DFT results

Crystal & System & Method & Remark & Smallest bonded Ir–O distance [Å] & Distance from Ir to its farthest bonded O neighbor [Å] & Minimum adsorbate–substrate bond length d(Ir–O) [Å] & Longest Ir–O bond length to the surface [Å] & Height relative to the topmost heavy atom of the surface before adsorption [Å] \\
\hline
surface-hydroxylated m-HfO$_2$($\bar{1}$11) (2.3 OH_t and 2.3 OH_br per nm²) & Ir atom (in C10H14IrO4; bonded to 4 O, and to 2 O of the surface) of the adsorbed product of the step O-H* + Ir(acac)3 → O-Ir(acac)2* + Hacac, surface concentration Γ = 0.76 nm⁻² & r2SCAN+rVV10 & the product may have lower forms & 1.99 & 2.04 & 2.00 & 2.09 & 1.0 \\